First-principles data

Compound	System	Theory	Remark	Free surface segregation energy, bulk Rh interstitial site → TiN fracture surface (negative when surface-bound) [eV]
N at the Rh(111)/N-terminated TiN(111) coincidence interface	interfacial solute density of one atom per 1.00 nm², 16:13 surface cells in coincidence at 13.9°, TiN side strained by -0.4% and -0.4%	r2SCAN	not checked against measurements; an idealized interface, with no sites tried inside the TiN; the host has moments that may be an artifact	-0.99